Simulation summary

Formula & System & Method & Cell length a [Å] & Lattice constant c [Å] & Average nearest-neighbor distance at the 3-coordinate dopant site [Å] & Relative change in mean atomic volume [%] \\
\hline
6R-tantalum disulfide & I$_\text{S}$ defect (site 4 of 4), 1 out of 16 & r2SCAN+D3(BJ) & 3.371 & 36.70 & 2.864 & 4.411 \\